r2SCAN run on Ga3Al2BAs6 [P3m1] finished: calculated smallest direct gap = 0.327 eV
HISS run on SnCd4Se2Te3 [R3m] finished: volume = 26.4 Å³/atom
PBEsol run on CoHf3 [P4/mmm, no. 123] (remark: without LO-TO splitting) finished: highest zone-center phonon = 147 cm-1
r2SCAN+SOC run on TaNb3C2N2 [P3m1] finished: formation energy = -0.82 eV/atom
r2SCAN run on Au2Sc2Sr3O5Se2 [I4/mmm, no. 139] finished: density = 6.858 g/cm³, mean distance to the nearest neighbour = 2.388 Å, lattice constant a = 4.127 Å, lattice constant c = 28.00 Å, mean distance from the Au site to its 4 nearest neighbours = 2.795 Å
PBEsol run on SnCaTe2 [P4/mmm, no. 123] (remark: doubtful: the gap is so narrow that the bands may be inverted) finished: hole mass (harmonic mean over directions) = 0.039 m_e
PBEsol run on zinc pyroarsenate [C2/c, no. 15] finished: volume = 12.4 Å³/atom
PBEsol run on IrC [P63/mmc], on the lattice of IrB (remark: doubtful; without LO-TO splitting) finished: highest zone-center phonon = 105 cm-1